{"compound": "amorphous SiO2 film surface with an areal OH density of 4.1/nm²", "system": "reaction [C11H19O2]* + MoCl5 → Cl* + [C11H19O2]MoCl4 at a full inhibitor layer of 2,2,6,6-tetramethyl-3,5-heptanedione (enol) (bound by Hthd + OH* → C11H19O2* + H2O; 1.4 per nm²), surface cell area 1.45 nm², p = 10 Pa", "method": "transition-state theory on r2SCAN+rVV10", "remark": "not checked against measurements; from a constrained structure, not a true saddle; one patch of a glass that a learned potential made; the final products' energy is unknown; the reference layer relaxed to a lower form; the slab has a lower form; with estimated vibrations", "log10 of the net rate per site in s⁻¹, ignoring competing reactions (250 °C)": -33.4, "log10 of the net rate per site in s⁻¹, ignoring competing reactions (400 °C)": -26.3, "log10 of the net rate per site in s⁻¹, ignoring competing reactions (550 °C)": -21.8}